DFT results

*SiHF → *SiH + *F over Pt(111) by harmonic transition-state theory on r²SCAN+rVV10//rev-vdW-DF2 (remark: the same calculation in rev-vdW-DF2 missed its lab check on barriers; the saddle has no imaginary mode on a rigid slab) -> log10(k$_{1}$/s⁻¹), forward step, T = 200 °C -5.1, log10(k$_{1}$/s⁻¹), forward step, T = 300 °C -2.0, log10(k$_{1}$/s⁻¹), forward step, T = 400 °C 0.1, common logarithm of the rate constant of the back reaction in s⁻¹ per site, at 300 °C and unit coverages 11.1
the reaction BBr2* → BBr* + Br* on Mo(111) by harmonic transition-state theory on optB88-vdW//rev-vdW-DF2 (remark: the same calculation in rev-vdW-DF2 missed its lab check on barriers; no saddle was found on the path; a reactant or product has no intact minimum; further bonds break past the saddle) -> log10(k$_{1}$/s⁻¹), forward step, T = 200 °C 13.0, log10(k$_{1}$/s⁻¹), forward step, T = 300 °C 13.1, log10(k$_{1}$/s⁻¹), forward step, T = 400 °C 13.1
the reaction MoBr4* + H* → MoBr3* + HBr* on Mo/Si-terminated tetragonal MoSi2(110) by harmonic transition-state theory on optB88-vdW//rev-vdW-DF2 (remark: the same calculation in rev-vdW-DF2 missed its lab check on barriers; the saddle is only one stage's, and another may be higher; DFT didn't follow the whole path; the saddle is mainly another motion than the bond's breaking) -> log10 k$_{fwd}$ (s⁻¹ per site, unit coverages) at 200 °C -8.2, log10 k$_{fwd}$ (s⁻¹ per site, unit coverages) at 300 °C -4.5, log10 k$_{fwd}$ (s⁻¹ per site, unit coverages) at 400 °C -1.8, common logarithm of the rate constant of the back reaction in s⁻¹ per site, at 300 °C and unit coverages 9.1
HCOOH* dissociation to HCOO* and H* on the Ru(10-15) surface with 1.8 preadsorbed EtCp ligands per nm², 1.69 nm² cell by harmonic transition-state theory on rev-vdW-DF2 (remark: this method missed its lab check on clean surfaces' barriers; an adsorbed state may be short-lived) -> log10(k$_{1}$/s⁻¹), forward step, T = 200 °C 10.0, log10(k$_{1}$/s⁻¹), forward step, T = 300 °C 10.7, log10(k$_{1}$/s⁻¹), forward step, T = 400 °C 11.1
reaction Cu(hfac)(vtms)* → Cu(CF3C(O)CC(CF3)O)(vtms)* + H* on Al-terminated θ-CuAl2(001) precovered with 13.7 H per nm², 1.83 nm² cell, hfac: hexafluoroacetylacetonate, vtms: vinyltrimethylsilane, SiC5H12 by harmonic transition-state theory on optB88-vdW//rev-vdW-DF2 (remark: the same calculation in rev-vdW-DF2 missed its lab check on clean surfaces' barriers; the surface itself rearranges; the layer rearranges into a higher form than its reference, and a lower one may exist; it may split as it lands; the barrier may be far too high, as the path may not begin at the reactant's lowest pose; may include a further rebuilding of the surface; may be too fast, as any rise to the separated fragments isn't counted) -> log10(k$_{1}$/s⁻¹), forward step, T = 200 °C -18.4, log10(k$_{1}$/s⁻¹), forward step, T = 300 °C -12.9, log10(k$_{1}$/s⁻¹), forward step, T = 400 °C -9.0
*CCF$_{3}$ → *CCF$_{2}$ + *F over Ir(100) by harmonic transition-state theory on optB88-vdW//rev-vdW-DF2 (remark: the same calculation in rev-vdW-DF2 missed its lab check on barriers) -> log10(k$_{1}$/s⁻¹), forward step, T = 200 °C 2.5, log10(k$_{1}$/s⁻¹), forward step, T = 300 °C 4.3, log10(k$_{1}$/s⁻¹), forward step, T = 400 °C 5.6, common logarithm of the rate constant of the back reaction in s⁻¹ per site, at 300 °C and unit coverages 6.3
SiBr$_{3}$N(CH$_{3}$)$_{2}$* → SiBr$_{2}$N(CH$_{3}$)$_{2}$* + Br* on Si-terminated ZrSi$_{2}$(021) (c < a < b) by harmonic transition-state theory on RPBE//rev-vdW-DF2 (remark: the reactant is unbound in this method, so this means little) -> log10(k$_{1}$/s⁻¹), forward step, T = 200 °C 6.7, log10(k$_{1}$/s⁻¹), forward step, T = 300 °C 7.7, log10(k$_{1}$/s⁻¹), forward step, T = 400 °C 8.4
CoH* → Co* + H* on CoSi$_{2}$(110) (Co/Si termination) by harmonic transition-state theory on r²SCAN+rVV10//rev-vdW-DF2 (remark: the same calculation in rev-vdW-DF2 missed its lab check on barriers) -> log10(k$_{1}$/s⁻¹), forward step, T = 200 °C 9.8, log10(k$_{1}$/s⁻¹), forward step, T = 300 °C 10.3, log10(k$_{1}$/s⁻¹), forward step, T = 400 °C 10.7, common logarithm of the rate constant of the back reaction in s⁻¹ per site, at 300 °C and unit coverages 9.1
the reaction Al(N(CH3)2)2(hfac)* → Al(N(CH3)2)2* + hfac* on Al/Cu-terminated η2-CuAl(001) (axes b < c < a), hfac: hexafluoroacetylacetonate by harmonic transition-state theory on RPBE//rev-vdW-DF2 (remark: the barrier may be too low, as DFT didn't follow the whole path) -> log10(k$_{1}$/s⁻¹), forward step, T = 200 °C 4.8, log10(k$_{1}$/s⁻¹), forward step, T = 300 °C 6.2, log10(k$_{1}$/s⁻¹), forward step, T = 400 °C 7.2, common logarithm of the rate constant of the back reaction in s⁻¹ per site, at 300 °C and unit coverages 5.8, log10 of the reaction probability per gas-surface collision at 300 °C -5.5
the reaction Ni(PF3)4* → Ni(PF3)3* + PF3* on Al/Ni-terminated NiAl(110) precovered with 21.9 Ni per nm², 1.64 nm² cell by harmonic transition-state theory on rev-vdW-DF2 (remark: this method missed its lab check on clean surfaces' barriers; the program warned about an electronic state; only an estimate, as no saddle converged; may be too fast, as any rise to the separated fragments isn't counted; further bonds break past the saddle) -> log10(k$_{1}$/s⁻¹), forward step, T = 200 °C 7.3, log10(k$_{1}$/s⁻¹), forward step, T = 300 °C 7.9, log10(k$_{1}$/s⁻¹), forward step, T = 400 °C 8.4, log10 of the reaction probability per gas-surface collision at 300 °C -4.9
surface reaction Al(C$_{2}$H$_{5}$)$_{3}$Cl* + ZrCl$_{3}$* → Al(C$_{2}$H$_{5}$)$_{2}$Cl* + Zr(C$_{2}$H$_{5}$)Cl$_{3}$* on Al-terminated D0_23-ZrAl$_{3}$(110) by harmonic transition-state theory on RPBE//rev-vdW-DF2 (remark: the saddle is only one stage's, and another may be higher; DFT didn't follow the whole path) -> log10 k$_{fwd}$ (s⁻¹ per site, unit coverages) at 200 °C 5.2, log10 k$_{fwd}$ (s⁻¹ per site, unit coverages) at 300 °C 6.3, log10 k$_{fwd}$ (s⁻¹ per site, unit coverages) at 400 °C 7.1, common logarithm of the rate constant of the back reaction in s⁻¹ per site, at 300 °C and unit coverages 3.1
the reaction CH2CHCH2* + O* → CH2CHCH* + OH* on Rh(100) by harmonic transition-state theory on rev-vdW-DF2 (remark: this method missed its lab check on barriers) -> log10 k$_{fwd}$ (s⁻¹ per site, unit coverages) at 200 °C 2.9, log10 k$_{fwd}$ (s⁻¹ per site, unit coverages) at 300 °C 4.5, log10 k$_{fwd}$ (s⁻¹ per site, unit coverages) at 400 °C 5.6, common logarithm of the rate constant of the back reaction in s⁻¹ per site, at 300 °C and unit coverages 3.7
reaction Ti(C6H6)* → Ti(cyclo[CCHCHCHCHCH])* + H* on Si/Ti-terminated C54-TiSi2(131) (axes a < b < c) by harmonic transition-state theory on rev-vdW-DF2 (remark: this method missed its lab check on barriers) -> log10(k$_{1}$/s⁻¹), forward step, T = 200 °C 3.7, log10(k$_{1}$/s⁻¹), forward step, T = 300 °C 5.3, log10(k$_{1}$/s⁻¹), forward step, T = 400 °C 6.5, common logarithm of the rate constant of the back reaction in s⁻¹ per site, at 300 °C and unit coverages 7.3
the reaction SiHBr* → SiBr* + H* on Si-terminated Mo5Si3(110) by harmonic transition-state theory on optB88-vdW//rev-vdW-DF2 (remark: the same calculation in rev-vdW-DF2 missed its lab check on barriers) -> log10(k$_{1}$/s⁻¹), forward step, T = 200 °C 6.3, log10(k$_{1}$/s⁻¹), forward step, T = 300 °C 7.4, log10(k$_{1}$/s⁻¹), forward step, T = 400 °C 8.2, common logarithm of the rate constant of the back reaction in s⁻¹ per site, at 300 °C and unit coverages 5.8
the reaction Zn(C2H5)2* + WCl5* → Zn(C2H5)2Cl* + WCl4* on W(110) by harmonic transition-state theory on r²SCAN+rVV10//rev-vdW-DF2 (remark: the same calculation in rev-vdW-DF2 missed its lab check on barriers; only an estimate, as no saddle converged) -> log10 k$_{fwd}$ (s⁻¹ per site, unit coverages) at 200 °C 3.2, log10 k$_{fwd}$ (s⁻¹ per site, unit coverages) at 300 °C 5.2, log10 k$_{fwd}$ (s⁻¹ per site, unit coverages) at 400 °C 6.4
surface reaction CH$_{3}$N(ads) → CH$_{3}$(ads) + N(ads) on ScSi(010) with mixed Sc/Si termination (c < a < b) by harmonic transition-state theory on RPBE//rev-vdW-DF2 -> log10(k$_{1}$/s⁻¹), forward step, T = 200 °C -1.3, log10(k$_{1}$/s⁻¹), forward step, T = 300 °C 1.4, log10(k$_{1}$/s⁻¹), forward step, T = 400 °C 3.3, common logarithm of the rate constant of the back reaction in s⁻¹ per site, at 300 °C and unit coverages -4.6